Computed values

With r2SCAN + Landauer transport, we obtain for the asymmetric 90° grain boundary (1 0 0)/(0 1 0) in δ-Ni2Si (remark: this method missed its lab check on pure metals' clean boundaries; a form of nearly equal energy has another resistance; may not be converged) a specific resistance of 2.31 fΩ m², an average probability that an electron coming from the (1 0 0) grain is reflected of 61.2 %, an average probability that an electron coming from the (0 1 0) grain is reflected of 59.6 % and a Landauer–Büttiker conductance per unit area of 0.2609 ×10¹⁵ S/m². With r2SCAN + Landauer transport, we obtain for the Σ5 (430)/(100)[001] asymmetric tilt grain boundary in bcc Mo (remark: this method missed its lab check; may not be converged) a specific resistance of 0.943 fΩ m², an average probability that an electron coming from the (430) grain is reflected of 52.1 %, an average probability that an electron coming from the (100) grain is reflected of 54.3 % and a Landauer–Büttiker conductance per unit area of 0.5644 ×10¹⁵ S/m². With LAK + Landauer transport, we obtain for the (33-67) symmetric tilt grain boundary about the [1-100] axis in hcp Ru (remark: the same calculation in r2SCAN missed its lab check) a specific resistance of 0.559 fΩ m², a mean electron reflection probability of 48.9 % and a Landauer–Büttiker conductance per unit area of 0.8752 ×10¹⁵ S/m². Calculations on the (21-31) twin-matrix interface in HCP rhenium with PBEsol + spin-orbit coupling + Landauer transport (remark: the same calculation in r2SCAN missed its lab check) yield a specific resistance of 1.79 fΩ m², a mean electron reflection probability of 63.2 % and a Landauer–Büttiker conductance per unit area of 0.3526 ×10¹⁵ S/m². With PBEsol + Landauer transport, we obtain for rhodium in place of aluminum at an asymmetric 52.2° Σ75 (3 -4 0)/(2 -11 10) grain boundary in RhAl with the CsCl structure (most favorable arrangement found at an antisite density of 6.01 nm⁻²) (remark: the same calculation in r2SCAN missed its lab check on pure metals' clean boundaries; a lower structure may exist) a specific resistance of 4.39 fΩ m², an average probability that an electron coming from the (3 -4 0) grain is reflected of 65.3 %, an average probability that an electron coming from the (2 -11 10) grain is reflected of 65.1 % and a Landauer–Büttiker conductance per unit area of 0.1487 ×10¹⁵ S/m². Calculations on the asymmetric 44.4° grain boundary (1 -11 5)/(-1 -1 1) (Σ21) in CsCl-type IrAl with PBEsol + Landauer transport (remark: the same calculation in r2SCAN missed its lab check on pure metals' clean boundaries; a form of nearly equal energy has another resistance; may not be converged) yield a specific resistance of 6.16 fΩ m², a mean electron reflection probability of 66.8 % and a Landauer–Büttiker conductance per unit area of 0.1084 ×10¹⁵ S/m². Calculations on the Σ85 (760)[001] symmetric tilt grain boundary in fcc Al with LAK + Landauer transport (remark: the same calculation in r2SCAN missed its lab check) yield a specific resistance of 0.223 fΩ m², a mean electron reflection probability of 23.0 % and a Landauer–Büttiker conductance per unit area of 1.030 ×10¹⁵ S/m². With LAK + Landauer transport, we obtain for an asymmetric grain boundary in MnP-type RhSi with boundary planes (2 -1 2) and (1 3 -4) and a misorientation angle of 103° (remark: the same calculation in r2SCAN missed its lab check on pure metals' clean boundaries; may not be converged) a specific resistance of 5.72 fΩ m², an average probability that an electron coming from the (2 -1 2) grain is reflected of 58.5 %, an average probability that an electron coming from the (1 3 -4) grain is reflected of 68.4 % and a Landauer–Büttiker conductance per unit area of 0.1110 ×10¹⁵ S/m². Calculations on the C2/m-CuAl(010)/Cl (7.4 nm⁻²)/C2/m-CuAl(010) stack (bottom layer named first, in-plane close-packed directions parallel) with LAK + Landauer transport (remark: the same calculation in r2SCAN missed its lab check on sharp joins of pure metals; an idealized interface; a lower structure may exist) yield a specific resistance of 26.3 fΩ m², a mean electron reflection probability of 94.3 % and a Landauer–Büttiker conductance per unit area of 0.03588 ×10¹⁵ S/m². With r2SCAN + Landauer transport, we obtain for the Σ3 (112)[1-10] symmetric tilt grain boundary in fcc Cu (remark: this method missed its lab check) a specific resistance of 0.105 fΩ m², a mean electron reflection probability of 10.6 % and a Landauer–Büttiker conductance per unit area of 1.008 ×10¹⁵ S/m². Calculations on the Σ29 (423)[11-2] symmetric tilt grain boundary in bcc W with PBEsol + spin-orbit coupling + Landauer transport (remark: the same calculation in r2SCAN missed its lab check) yield a specific resistance of 1.63 fΩ m², a mean electron reflection probability of 56.0 % and a Landauer–Büttiker conductance per unit area of 0.3437 ×10¹⁵ S/m². With r2SCAN + Landauer transport, we obtain for the bcc Mo(110) / about 7 Å of melt-quenched MoO2 / bcc W(110) junction (the lowest in energy of 3 small samples, listed from the bottom up, strained by up to 0.3%, close-packed rows parallel) (remark: this method missed its lab check on sharp joins of pure metals; a learned potential made the glass; the film has reacted with the leads) a specific resistance of 11.8 fΩ m², a mean probability of electron backscattering into the lower Mo for incidence from that side of 93.2 %, a mean electron reflectance for downward incidence from the upper W of 90.4 % and a Landauer–Büttiker conductance per unit area of 0.07796 ×10¹⁵ S/m².